CeIr (P63/mmc)
functional: hybrid DFT (HSE06)
mean atomic volume: 22.5 A^3/atom

YAu4In (Cmmm)
functional: hybrid DFT (HSE06)
calculated E_gap: 0.00 eV

TiNb6Ga (Amm2)
functional: rMS-RPBEl
remark: doubtful: it includes the strain energy of another functional's geometry
formation enthalpy: -0.10 eV per atom

ordered Mg0.6Zn0.4O (Immm), at 4 GPa
functional: mBJ
calculated minimum direct energy gap: 5.072 eV